Calculated properties

Formula; Case; Functional; Remark; Result
electron-attachment-induced fragmentation of vapor-phase GeFCl₃ into GeCl₃⁻ and neutral F; -; r2SCAN-D4//ωB97X-D3(BJ); not checked against measurements; 0 K thermochemical limit for the reaction 1.27 eV
the gas-phase reaction SnH3(SiMe3) → SnH2 + SiHMe3; -; ωB97M(2)//PBE0-D3(BJ); not checked against measurements; reaction enthalpy change, ΔH_rxn (298 K) 98.5 kJ mol⁻¹
gas-phase ion-pair formation e⁻ + GeCl3(OEt) → GeCl3⁻ + OEt⁺ (rearranged) + e⁻; -; B2GP-PLYP-D3(BJ)//ωB97X-D3(BJ); not checked against measurements; 0 K thermochemical limit for the reaction 6.21 eV
a-SiO₂ with a surface OH coverage of 4.1 per nm²; "HfCl4 adsorbed on a full inhibitor layer of bis(dimethylamino)dimethylsilane (bound by SiMe2(NMe2)2 + H* → SiC4H12N* + C2H7N; 2.1 per nm²), less one molecule per cell,, cell footprint 1.45 nm², gas pressure set to 10 Pa"; transition-state theory on rev-vdW-DF2//r2SCAN+rVV10; "not checked against measurements; one patch of a glass that a learned potential made; the reference layer relaxed to a lower form; the slab has a lower form; with estimated vibrations"; log10 θ_mol,eq (fractional, non-reactive) at 250 °C -5.9
OH⁻ attack on a Si(OH)₃-OSi(OH)₃ cluster representing SiO₂ with Si–O bond rupture in aqueous medium; no further explicit waters, etchant at 1 mol/L, associative path; PBE0-D3(BJ)/SMD//B3LYP-D4; "this method missed its lab check; the change with temperature is unreliable; with so few waters the separated reactants lie too high, so the etchant seems too reactive"; base-10 logarithm of the per-bond Eyring rate in s⁻¹ at 80 °C and an etchant concentration of 1 mol L⁻¹ 6.6
Si(100)-(2×1), with one Cl on each dimer atom; "surface Si atom (bonded to 3 Si, and to F of the adsorbate; 3.2 Å below the adsorbate-free surface's top heavy atom) beside reacted NF3 (split into N (on Si) and 3 × F (on Si)), coverage 0.85 per nm²"; r2SCAN+rVV10; other products may be lower; "smallest bond length d(Si–Si) 2.34 angstrom; maximum Si–Si bond length 2.36 angstrom; bond length between surface Si and adsorbate F 1.65 angstrom"
Mg/Zr co-substituted wurtzite GaN with cation-site fractions of 16.7% Mg and 16.7% Zr; film orientation (0001), +2% biaxial strain, single quasi-random Ga₃₂Mg₈Zr₈N₄₈ supercell, mono-domain; r2SCAN+rVV10; -; "frozen-ion piezoelectric constant e33 -0.69 C/m²; ionic contribution to the piezoelectric coefficient e33 3.12 C/m²; elastic constant C33 without internal-strain relaxation 356 GPa"
HfO₂:Ti (Pca2₁, Ti on 6.25% of cation sites); (111) film, +3% biaxial strain, Hf₃₀Ti₂O₆₄ SQS cell, single domain, axis 1 = long axis, axis 3 ∥ P (fluorite reference); r2SCAN+rVV10; "not checked against measurements; linear only in small strains"; "stiffness tensor element c11 78 GPa; stiffness tensor element c22 317 GPa; stiffness tensor element c33 338 GPa; stiffness tensor element c23 65 GPa; stiffness tensor element c13 -27 GPa; stiffness tensor element c12 -14 GPa"
NH₂/NH-terminated β-Si₃N₄(0001) (6.0 and 6.0 nm⁻², respectively); etch step (*N)2(*NH)Si(NH2) + HF(g) → (*N)2SiF(NH2)···*NH2 (HF adding across the Si-N back bond (to *NH)), 1.50 nm² supercell; r2SCAN+rVV10; the saddle covers only part of the step; "Bader atomic charge of the reacting silicon atom in the transition-state structure 3.21 e; Bader atomic charge of the reacting nitrogen atom in the transition-state structure -1.83 e; Bader atomic charge of the reacting fluorine atom in the transition-state structure -0.84 e; Bader atomic charge of the reacting hydrogen atom in the transition-state structure 0.51 e"
atomic O adsorbate on dimer-reconstructed Ge(100)-(2×1) carrying one H per dimer atom; coverage 0.78 per nm², reacted: OH (with H from the surface, on Ge); ωB97M-V//r2SCAN+rVV10; "not checked against measurements; other products may be lower"; reactive adsorption energy from the gas (negative if exothermic) -5.27 eV
H₂O* → OH* + H* on O-precovered, Si-terminated tetragonal MoSi₂(112) (14.5 O/nm²); supercell area of 1.24 nm²; r2SCAN+rVV10//rev-vdW-DF2; "the same calculation in rev-vdW-DF2 missed its lab check on clean surfaces' barriers; the surface itself rearranges; the layer has a lower arrangement that the search missed; the barrier may be too high, as the path starts above the reactants' lowest state; the layer rearranges into a higher form than its reference, and a lower one may exist; may include a further rebuilding of the surface"; forward activation barrier from the adsorbed reactant 1.40 eV
gas-phase reaction SiH3CH2CHCH2 → CH3CHCH2 + SiH2; -; r2SCAN-D4//PBE0-D3(BJ); the same calculation in ωB97M-V missed its lab check on main-group barriers; transition-state enthalpy relative to reactants at 298 K, one step 260.3 kJ mol⁻¹